DFT results

With r2SCAN meta-GGA, we obtain for monoclinic AmSbO4 (P21/c, No. 14) a hole effective mass along [010] of 25 m_0 and an effective mass of holes at an angle of 7° to [101] of 43 m_0.

Calculations on tetragonal NiMgSrGe2 (I-4m2, No. 119) with r2SCAN meta-GGA yield an imaginary part of the dielectric constant due to interband transitions at 3 eV of 8.1 and an imaginary part of the dielectric constant due to interband transitions at 5 eV of 6.8.